Relaxed structures from a DFT study of N on Si's site near the interface of pseudomorphic Si0.75Ge0.25 on Si(001)

They can include metastable forms and reference structures, such as a clean host or a free molecule. Learned potentials proposed many of the starting structures, and made any amorphous part.

A periodic cell (Ge30NSi209, charge -1), relaxed in r2SCAN:
240
Lattice="12.174 0 0 0 12.174 0 0 0 32.9198" pbc="T T T"
Si 7.912 0.609 0.692
Si 11.561 1.864 0.699
Si 3.034 3.042 0.716
Si 6.677 4.297 0.695
Ge 10.341 5.487 0.72
Si 1.826 6.693 0.715
Si 5.465 7.935 0.713
Ge 9.118 9.144 0.719
Ge 0.626 10.318 0.696
Si 4.264 11.575 0.718
Ge 0.008 0.037 2.095
Si 3.654 1.228 2.087
Ge 7.307 2.455 2.09
Si 10.968 3.649 2.114
Si 2.404 4.862 2.072
Si 6.101 6.12 2.065
Si 9.746 7.322 2.13
Si 1.225 8.492 2.118
Si 4.848 9.752 2.095
Si 8.468 10.991 2.095
Si 7.904 6.73 3.45
Si 1.856 0.631 3.478
Si 5.463 1.819 3.469
Si 9.159 3.052 3.484
Si 0.599 4.297 3.476
Ge 4.242 5.518 3.453
Si 11.574 7.915 3.49
Si 3.03 9.157 3.481
Si 6.66 10.374 3.468
Ge 10.299 11.587 3.507
Si 6.08 0.027 4.849
Si 7.282 8.542 4.802
Si 10.963 9.732 4.846
Si 2.452 10.999 4.843
Si 9.716 1.269 4.902
Ge 1.202 2.455 4.885
Ge 4.863 3.647 4.889
Ge 8.527 4.899 4.866
Si 0.001 6.103 4.878
Si 3.605 7.343 4.859
Si 7.879 0.676 6.23
Ge 5.47 7.916 6.226
Ge 9.116 9.115 6.215
Ge 0.601 10.404 6.248
Si 4.251 11.647 6.214
Si 11.524 1.853 6.29
Si 3.021 3.079 6.299
Si 6.699 4.282 6.277
Si 10.373 5.492 6.269
Si 1.816 6.722 6.253
Si 3.646 1.256 7.639
Si 7.291 2.469 7.637
Si 2.42 4.907 7.643
Si 6.071 6.081 7.643
Si 9.701 7.282 7.625
Si 1.204 8.548 7.615
Ge 4.872 9.825 7.618
Ge 8.529 11.02 7.625
Si 12.151 0.063 7.681
Si 10.945 3.677 7.661
Si 1.823 0.67 9.016
Si 5.463 1.894 9.003
Si 9.107 3.064 9.021
Si 0.601 4.299 9.02
Si 4.251 5.481 9.01
Si 7.893 6.682 8.996
Ge 11.527 7.96 9.004
Ge 3.004 9.208 9.038
Si 6.705 10.408 9.011
Si 10.341 11.621 9.067
Ge 6.104 0.071 10.404
Si 9.681 1.26 10.428
Si 1.246 2.49 10.387
Si 4.853 3.681 10.412
Si 8.466 4.872 10.383
Si 12.172 6.124 10.377
Ge 3.647 7.316 10.417
Ge 7.306 8.556 10.371
Si 10.937 9.797 10.431
Si 2.39 11.059 10.434
Ge 10.312 5.536 11.747
Ge 11.574 1.829 11.762
Si 3.024 3.121 11.797
Si 6.662 4.315 11.793
Si 1.778 6.719 11.771
Si 5.495 7.932 11.783
Si 9.12 9.188 11.797
Si 0.598 10.378 11.786
Si 7.881 0.693 11.871
Ge 4.238 11.685 11.851
Si 2.462 4.966 13.141
Si 1.225 8.551 13.127
Si 7.242 2.542 13.244
Ge 10.967 3.691 13.196
Si 6.016 6.128 13.154
Si 9.665 7.349 13.16
Ge 4.864 9.751 13.192
Si 8.51 11.001 13.175
Si 0.003 12.167 13.176
Si 3.626 1.374 13.266
Si 1.824 0.6 14.533
Si 9.103 3.091 14.549
Si 0.686 4.282 14.507
Si 4.277 5.408 14.517
Si 7.851 6.69 14.515
Ge 11.541 7.943 14.508
Si 10.353 11.568 14.527
Si 3.011 9.114 14.554
Si 6.717 10.373 14.566
Ge 5.428 1.992 14.818
Si 3.643 7.247 15.816
Ge 9.778 1.245 15.921
Ge 1.415 2.491 15.919
Si 8.329 4.827 15.907
Ge 12.136 6.047 15.925
Si 7.287 8.511 15.904
Si 10.943 9.768 15.921
Si 2.443 10.955 15.897
Si 6.107 12.161 15.97
N 5.062 3.135 16.423
Si 3.454 3.006 17.198
Si 6.431 4.009 17.179
Si 5.44 7.855 17.229
Si 7.938 0.571 17.323
Si 11.676 1.852 17.29
Si 10.223 5.411 17.264
Si 1.867 6.665 17.259
Si 9.123 9.1 17.265
Si 0.621 10.341 17.263
Si 4.273 11.512 17.291
Si 2.558 4.804 18.54
Si 6.031 5.966 18.528
Si 3.695 1.172 18.648
Si 10.965 3.636 18.633
Si 9.726 7.264 18.618
Si 1.232 8.491 18.612
Si 4.87 9.671 18.624
Si 0.026 12.162 18.635
Si 7.314 2.397 18.652
Si 8.537 10.908 18.651
Si 0.683 4.223 19.914
Si 7.875 6.611 19.918
Si 1.85 0.586 19.995
Si 5.507 1.766 20.022
Si 9.15 3.007 19.997
Si 4.272 5.459 20
Si 11.574 7.873 19.965
Si 3.044 9.099 19.994
Si 6.693 10.299 19.989
Si 10.369 11.535 19.992
Si 1.231 2.417 21.336
Si 4.884 3.618 21.35
Si 8.529 4.838 21.335
Si 0.046 6.043 21.306
Si 7.295 8.449 21.316
Si 10.973 9.698 21.34
Si 9.75 1.18 21.357
Si 3.658 7.279 21.359
Si 2.448 10.929 21.355
Si 6.103 12.119 21.375
Si 7.928 0.568 22.723
Si 11.579 1.805 22.704
Si 3.052 3.022 22.709
Si 6.708 4.231 22.71
Si 10.375 5.448 22.674
Si 1.833 6.67 22.711
Si 5.485 7.883 22.714
Si 9.131 9.081 22.681
Si 0.617 10.319 22.711
Si 4.268 11.532 22.725
Si 3.657 1.195 24.074
Si 7.314 2.405 24.073
Si 10.963 3.631 24.063
Si 2.441 4.846 24.074
Si 6.097 6.058 24.073
Si 9.76 7.27 24.053
Si 1.225 8.496 24.075
Si 4.879 9.708 24.081
Si 8.533 10.909 24.067
Si 0.009 12.151 24.069
Si 1.831 0.591 25.437
Si 5.484 1.806 25.435
Si 9.138 3.023 25.432
Si 0.611 4.244 25.433
Si 4.268 5.458 25.435
Si 7.93 6.671 25.425
Si 11.569 7.893 25.434
Si 3.05 9.108 25.438
Si 6.705 10.324 25.438
Si 10.355 11.54 25.431
Si 9.744 1.197 26.796
Si 1.22 2.42 26.799
Si 4.874 3.633 26.798
Si 8.527 4.849 26.797
Si 0.003 6.07 26.8
Si 3.658 7.285 26.799
Si 7.318 8.498 26.794
Si 10.965 9.721 26.799
Si 2.442 10.94 26.798
Si 6.092 12.155 26.798
Si 7.914 0.599 28.161
Si 11.568 1.816 28.163
Si 3.047 3.034 28.161
Si 6.696 4.248 28.162
Si 10.348 5.464 28.162
Si 1.83 6.686 28.161
Si 5.486 7.897 28.155
Si 9.136 9.122 28.163
Si 0.616 10.337 28.161
Si 4.264 11.555 28.163
Si 3.655 1.212 29.528
Si 7.302 2.424 29.528
Si 10.957 3.644 29.532
Si 2.438 4.863 29.525
Si 6.082 6.075 29.524
Si 9.737 7.293 29.522
Si 1.225 8.515 29.525
Si 4.878 9.725 29.517
Si 8.524 10.952 29.527
Si 0.007 12.167 29.523
Si 1.828 0.608 30.892
Si 5.474 1.826 30.899
Si 9.124 3.039 30.892
Si 0.615 4.263 30.89
Si 4.256 5.479 30.897
Si 7.903 6.696 30.883
Si 11.565 7.907 30.877
Si 3.056 9.123 30.887
Si 6.692 10.349 30.887
Si 10.352 11.572 30.885
Si 8.495 4.869 32.242
Si 0.018 6.099 32.248
Si 7.275 8.517 32.246
Si 10.953 9.737 32.224
Si 2.471 10.961 32.241
Si 9.742 1.221 32.262
Si 1.219 2.439 32.257
Si 4.857 3.655 32.266
Si 3.649 7.305 32.269
Si 6.085 12.172 32.26

A periodic cell (Ge30NSi209, charge -1), relaxed in r2SCAN:
240
Lattice="12.174 0 0 0 12.174 0 0 0 32.9198" pbc="T T T"
Si 7.914 0.599 0.694
Si 11.562 1.854 0.7
Si 3.037 3.033 0.719
Si 6.679 4.288 0.696
Ge 10.341 5.474 0.722
Si 1.827 6.686 0.717
Si 5.467 7.928 0.712
Ge 9.12 9.135 0.72
Ge 0.627 10.31 0.697
Si 4.268 11.566 0.721
Ge 0.005 0.024 2.098
Si 3.651 1.213 2.092
Ge 7.301 2.441 2.092
Si 10.958 3.629 2.118
Si 2.398 4.849 2.073
Si 6.096 6.108 2.064
Si 9.741 7.307 2.129
Si 1.221 8.48 2.119
Si 4.847 9.739 2.098
Si 8.466 10.977 2.097
Si 7.899 6.709 3.449
Si 1.853 0.607 3.483
Si 5.459 1.795 3.475
Si 9.149 3.022 3.492
Si 0.591 4.272 3.474
Ge 4.238 5.497 3.452
Si 11.568 7.892 3.489
Si 3.027 9.136 3.481
Si 6.66 10.351 3.473
Ge 10.297 11.564 3.51
Si 7.278 8.514 4.808
Si 10.956 9.704 4.847
Si 2.445 10.97 4.848
Si 9.698 1.232 4.914
Ge 1.191 2.429 4.886
Ge 4.851 3.622 4.891
Ge 8.511 4.873 4.865
Si 12.16 6.073 4.872
Si 3.596 7.318 4.857
Si 6.071 12.171 4.858
Si 1.803 6.68 6.242
Ge 5.461 7.883 6.226
Ge 9.115 9.078 6.223
Si 4.244 11.608 6.224
Si 7.865 0.624 6.253
Si 11.511 1.818 6.288
Si 3.011 3.045 6.301
Si 6.687 4.247 6.28
Si 10.356 5.461 6.266
Ge 0.594 10.362 6.25
Si 3.628 1.218 7.639
Si 7.276 2.43 7.641
Si 2.405 4.874 7.642
Si 6.055 6.046 7.643
Si 9.695 7.243 7.637
Si 1.187 8.491 7.61
Ge 4.861 9.78 7.631
Si 12.129 0.02 7.673
Si 10.924 3.643 7.652
Ge 8.504 10.954 7.658
Si 1.799 0.616 9.003
Si 5.448 1.844 9.003
Si 9.093 3.025 9.02
Si 0.578 4.263 9.008
Si 4.237 5.437 9.011
Si 7.875 6.645 8.996
Ge 11.525 7.908 9.02
Ge 2.987 9.131 9.03
Si 6.678 10.324 9.061
Si 10.328 11.577 9.073
Ge 6.085 0.02 10.411
Si 9.664 1.221 10.426
Si 1.2 2.441 10.356
Si 4.832 3.633 10.405
Si 8.455 4.842 10.371
Si 12.167 6.066 10.4
Ge 3.639 7.255 10.444
Ge 7.264 8.454 10.449
Si 10.917 9.746 10.437
Si 2.347 10.977 10.394
Si 2.985 3.037 11.749
Ge 11.549 1.796 11.768
Si 6.657 4.263 11.771
Ge 10.284 5.51 11.75
Si 1.781 6.653 11.806
Si 9.1 9.153 11.814
Si 0.581 10.319 11.787
Ge 4.193 11.56 11.787
Si 7.867 0.662 11.872
Si 5.452 7.794 11.901
Si 3.543 1.233 13.144
Si 1.227 8.499 13.143
Si 7.216 2.519 13.229
Ge 10.894 3.658 13.192
Si 2.408 4.834 13.153
Si 9.66 7.327 13.173
Ge 4.861 9.698 13.212
Si 8.49 10.98 13.176
Si 12.144 12.115 13.165
Si 6.021 5.945 13.297
Si 1.789 0.524 14.514
Si 0.605 4.226 14.512
Ge 11.539 7.926 14.525
Si 10.322 11.56 14.53
Ge 5.252 2.028 14.613
Si 9.041 3.118 14.581
Si 7.874 6.693 14.572
Si 3.039 8.994 14.574
Si 6.684 10.44 14.577
Si 4.199 5.11 14.662
N 4.264 3.518 15.484
Si 6.036 0.114 15.949
Ge 9.702 1.242 15.91
Ge 1.238 2.396 15.903
Ge 0.036 6.055 15.934
Si 3.713 7.13 15.913
Si 7.29 8.566 15.911
Si 10.942 9.771 15.924
Si 2.45 10.884 15.892
Si 8.474 4.905 16
Si 3.272 3.131 16.934
Si 7.874 0.647 17.326
Si 11.561 1.836 17.299
Si 6.636 4.25 17.274
Si 10.338 5.475 17.294
Si 1.885 6.703 17.301
Si 5.5 7.879 17.279
Si 9.128 9.142 17.279
Si 0.615 10.356 17.268
Si 4.256 11.549 17.271
Si 3.747 1.329 18.488
Si 2.578 4.827 18.518
Si 0.028 0.015 18.632
Si 7.363 2.521 18.649
Si 6.177 6.072 18.638
Si 9.762 7.318 18.642
Si 1.248 8.537 18.633
Si 4.893 9.726 18.622
Si 8.53 10.975 18.638
Si 10.987 3.665 18.652
Si 1.903 0.69 19.902
Si 0.715 4.251 19.916
Si 5.53 1.851 19.96
Si 9.181 3.044 20.026
Si 4.321 5.497 19.964
Si 7.948 6.725 20.017
Si 11.598 7.923 19.988
Si 3.072 9.149 19.992
Si 6.713 10.35 19.998
Si 10.375 11.575 19.995
Si 6.112 0.023 21.336
Si 1.262 2.451 21.329
Si 4.903 3.666 21.335
Si 0.069 6.077 21.306
Si 3.684 7.309 21.338
Si 2.483 11.018 21.301
Si 9.785 1.22 21.375
Si 8.562 4.884 21.359
Si 7.342 8.544 21.376
Si 10.987 9.75 21.352
Si 7.941 0.616 22.71
Si 11.617 1.833 22.712
Si 3.08 3.06 22.701
Si 6.726 4.27 22.708
Si 10.407 5.482 22.691
Si 1.861 6.709 22.701
Si 5.505 7.923 22.712
Si 9.166 9.152 22.728
Si 0.655 10.388 22.681
Si 4.291 11.588 22.702
Si 1.249 8.548 24.049
Si 0.039 0.013 24.077
Si 3.678 1.233 24.07
Si 7.33 2.442 24.071
Si 10.993 3.66 24.069
Si 2.461 4.881 24.069
Si 6.112 6.093 24.072
Si 9.782 7.308 24.062
Si 4.891 9.753 24.064
Si 8.551 10.975 24.085
Si 1.857 0.621 25.441
Si 5.503 1.834 25.435
Si 9.158 3.051 25.429
Si 0.637 4.273 25.436
Si 4.285 5.487 25.434
Si 7.947 6.699 25.425
Si 11.598 7.934 25.425
Si 3.066 9.145 25.429
Si 6.716 10.356 25.433
Si 10.378 11.585 25.44
Si 6.102 0.005 26.799
Si 9.761 1.232 26.805
Si 1.238 2.447 26.803
Si 4.887 3.658 26.797
Si 8.54 4.873 26.796
Si 0.021 6.103 26.794
Si 3.668 7.314 26.792
Si 7.327 8.524 26.79
Si 10.977 9.751 26.797
Si 2.456 10.966 26.8
Si 7.926 0.615 28.16
Si 11.584 1.841 28.169
Si 3.063 3.052 28.165
Si 6.71 4.264 28.161
Si 10.364 5.485 28.157
Si 1.844 6.707 28.16
Si 5.497 7.915 28.152
Si 9.147 9.139 28.158
Si 0.627 10.357 28.161
Si 4.276 11.571 28.167
Si 0.014 0.007 29.525
Si 3.662 1.224 29.531
Si 7.309 2.436 29.528
Si 10.968 3.663 29.534
Si 2.446 4.879 29.525
Si 6.089 6.088 29.522
Si 9.743 7.307 29.519
Si 1.23 8.53 29.526
Si 4.885 9.737 29.518
Si 8.531 10.964 29.526
Si 1.835 0.614 30.895
Si 5.482 1.831 30.901
Si 9.133 3.045 30.89
Si 0.624 4.271 30.893
Si 4.264 5.484 30.898
Si 7.91 6.7 30.882
Si 11.57 7.912 30.878
Si 3.062 9.129 30.888
Si 6.7 10.352 30.887
Si 10.358 11.577 30.885
Si 8.495 4.868 32.241
Si 7.277 8.517 32.245
Si 10.954 9.737 32.224
Si 2.474 10.961 32.243
Si 9.744 1.22 32.261
Si 1.22 2.44 32.259
Si 4.857 3.655 32.267
Si 0.019 6.1 32.251
Si 3.65 7.306 32.27
Si 6.088 12.172 32.261

A periodic cell (Ge30NSi209, net moment 1 μB), relaxed in r2SCAN:
240
Lattice="12.174 0 0 0 12.174 0 0 0 32.9198" pbc="T T T"
Si 7.913 0.605 0.692
Si 11.562 1.861 0.699
Si 3.035 3.039 0.716
Si 6.678 4.293 0.695
Ge 10.342 5.482 0.72
Si 1.827 6.69 0.715
Si 5.466 7.932 0.712
Ge 9.119 9.141 0.719
Ge 0.627 10.314 0.696
Si 4.266 11.571 0.718
Ge 0.01 0.033 2.094
Si 3.656 1.223 2.087
Ge 7.308 2.451 2.089
Si 10.969 3.643 2.114
Si 2.405 4.858 2.071
Si 6.103 6.117 2.064
Si 9.748 7.318 2.128
Si 1.227 8.488 2.117
Si 4.851 9.747 2.095
Si 8.47 10.986 2.094
Ge 4.244 5.512 3.45
Si 7.906 6.724 3.448
Si 1.858 0.624 3.476
Si 5.465 1.812 3.468
Si 9.16 3.043 3.484
Si 0.6 4.291 3.475
Si 11.576 7.908 3.489
Si 3.032 9.151 3.479
Si 6.664 10.367 3.468
Ge 10.302 11.581 3.506
Si 6.082 0.019 4.848
Si 7.287 8.534 4.801
Si 10.966 9.726 4.843
Si 2.454 10.992 4.841
Si 9.717 1.259 4.903
Ge 1.204 2.448 4.882
Ge 4.865 3.641 4.886
Ge 8.529 4.892 4.863
Si 0.003 6.097 4.875
Si 3.607 7.336 4.856
Si 7.881 0.663 6.231
Si 1.819 6.713 6.249
Ge 5.473 7.907 6.222
Ge 9.123 9.104 6.215
Ge 0.604 10.395 6.245
Si 4.253 11.638 6.212
Si 11.528 1.843 6.287
Si 3.024 3.07 6.295
Si 6.702 4.272 6.273
Si 10.376 5.482 6.266
Si 3.648 1.246 7.635
Si 7.295 2.46 7.633
Si 2.423 4.899 7.638
Si 6.076 6.073 7.638
Si 9.71 7.271 7.627
Si 1.207 8.538 7.611
Ge 4.876 9.814 7.614
Ge 8.531 11.005 7.626
Si 12.153 0.052 7.677
Si 10.95 3.667 7.657
Si 1.826 0.656 9.011
Si 5.467 1.881 8.996
Si 9.113 3.052 9.016
Si 0.606 4.289 9.016
Si 4.255 5.471 9.001
Si 7.897 6.671 8.992
Ge 11.537 7.949 9.006
Ge 3.007 9.2 9.033
Si 6.704 10.392 9.013
Si 10.343 11.611 9.063
Ge 6.108 0.061 10.4
Si 9.686 1.25 10.424
Si 1.243 2.474 10.379
Si 4.856 3.671 10.4
Si 8.477 4.862 10.376
Si 0.004 6.108 10.38
Ge 3.651 7.304 10.409
Ge 7.312 8.539 10.376
Si 10.941 9.787 10.428
Si 2.391 11.047 10.432
Ge 10.316 5.527 11.749
Ge 11.577 1.816 11.76
Si 3.034 3.088 11.78
Si 6.673 4.286 11.776
Si 1.788 6.716 11.772
Si 5.488 7.926 11.782
Si 9.125 9.182 11.797
Si 0.599 10.368 11.783
Ge 4.242 11.67 11.841
Si 7.887 0.68 11.865
Si 2.417 4.912 13.124
Si 6.083 6.113 13.137
Si 1.224 8.543 13.13
Si 7.253 2.528 13.239
Ge 10.962 3.676 13.19
Si 9.678 7.346 13.156
Ge 4.872 9.746 13.194
Si 8.517 10.995 13.174
Si 0.002 12.155 13.175
Si 3.623 1.352 13.261
Si 4.22 5.585 14.423
Si 1.821 0.589 14.531
Si 0.662 4.266 14.526
Si 7.878 6.7 14.533
Ge 11.543 7.944 14.514
Si 3.01 9.122 14.545
Si 10.354 11.564 14.529
Si 9.104 3.085 14.55
Si 6.72 10.382 14.562
Ge 5.426 1.992 14.806
Ge 9.778 1.242 15.922
Ge 1.402 2.474 15.923
Si 8.346 4.828 15.908
Ge 12.131 6.049 15.929
Si 3.627 7.297 15.889
Si 7.291 8.526 15.908
Si 10.944 9.768 15.925
Si 2.443 10.953 15.905
Si 6.107 12.167 15.974
N 5.008 3.293 16.297
Si 3.443 3.036 17.173
Si 6.419 4.04 17.154
Si 7.937 0.576 17.325
Si 11.666 1.85 17.299
Si 10.227 5.415 17.277
Si 1.841 6.665 17.286
Si 5.461 7.874 17.254
Si 9.126 9.106 17.273
Si 0.619 10.342 17.27
Si 4.273 11.518 17.293
Si 6.03 5.974 18.542
Si 3.702 1.194 18.632
Si 7.296 2.41 18.636
Si 10.963 3.637 18.639
Si 2.554 4.809 18.555
Si 9.725 7.27 18.626
Si 1.225 8.502 18.629
Si 4.872 9.687 18.641
Si 0.024 12.164 18.641
Si 8.534 10.915 18.656
Si 0.676 4.226 19.925
Si 7.877 6.617 19.928
Si 1.853 0.604 19.986
Si 5.504 1.777 20.023
Si 9.135 3.018 19.989
Si 4.27 5.466 20.009
Si 11.568 7.88 19.977
Si 3.043 9.107 20.003
Si 6.697 10.307 20.001
Si 10.366 11.541 19.997
Si 1.23 2.422 21.341
Si 8.526 4.843 21.341
Si 0.044 6.05 21.314
Si 7.293 8.454 21.324
Si 10.968 9.706 21.348
Si 9.74 1.19 21.353
Si 4.881 3.625 21.356
Si 3.656 7.287 21.367
Si 2.449 10.945 21.352
Si 6.101 12.129 21.378
Si 7.926 0.576 22.726
Si 11.572 1.811 22.703
Si 3.05 3.028 22.714
Si 6.706 4.236 22.716
Si 10.373 5.451 22.68
Si 1.831 6.676 22.717
Si 5.484 7.889 22.721
Si 9.128 9.086 22.689
Si 0.617 10.33 22.709
Si 4.266 11.541 22.728
Si 3.655 1.201 24.079
Si 7.312 2.41 24.079
Si 10.962 3.635 24.067
Si 2.44 4.852 24.079
Si 6.096 6.062 24.079
Si 9.759 7.274 24.057
Si 1.224 8.506 24.076
Si 4.877 9.716 24.084
Si 8.529 10.915 24.07
Si 0.004 12.158 24.069
Si 1.827 0.596 25.438
Si 5.482 1.81 25.439
Si 9.137 3.027 25.436
Si 0.61 4.247 25.437
Si 4.266 5.462 25.44
Si 7.929 6.674 25.429
Si 11.569 7.899 25.434
Si 3.048 9.113 25.441
Si 6.703 10.328 25.441
Si 10.353 11.544 25.433
Si 9.743 1.2 26.798
Si 1.219 2.424 26.802
Si 4.873 3.637 26.802
Si 8.526 4.852 26.801
Si 0.002 6.075 26.801
Si 3.657 7.289 26.801
Si 7.317 8.502 26.797
Si 10.963 9.725 26.801
Si 2.439 10.945 26.799
Si 6.09 12.158 26.801
Si 7.913 0.6 28.163
Si 11.567 1.818 28.165
Si 3.046 3.036 28.164
Si 6.696 4.25 28.165
Si 10.348 5.466 28.164
Si 1.829 6.688 28.163
Si 5.486 7.899 28.157
Si 9.135 9.123 28.165
Si 0.614 10.339 28.162
Si 4.262 11.557 28.165
Si 3.654 1.213 29.53
Si 7.302 2.425 29.53
Si 10.957 3.645 29.533
Si 2.438 4.865 29.526
Si 6.082 6.077 29.526
Si 9.736 7.294 29.523
Si 1.224 8.517 29.526
Si 4.876 9.727 29.518
Si 8.524 10.953 29.528
Si 0.006 12.168 29.525
Si 1.828 0.607 30.893
Si 5.474 1.826 30.9
Si 9.125 3.039 30.893
Si 0.615 4.262 30.891
Si 4.256 5.478 30.898
Si 7.903 6.695 30.884
Si 11.565 7.906 30.878
Si 3.055 9.123 30.887
Si 6.692 10.348 30.887
Si 10.352 11.572 30.886
Si 8.496 4.868 32.242
Si 0.018 6.097 32.248
Si 7.275 8.516 32.246
Si 10.953 9.735 32.224
Si 2.472 10.959 32.242
Si 9.743 1.219 32.262
Si 1.219 2.437 32.257
Si 4.857 3.654 32.266
Si 3.649 7.304 32.269
Si 6.086 12.171 32.26
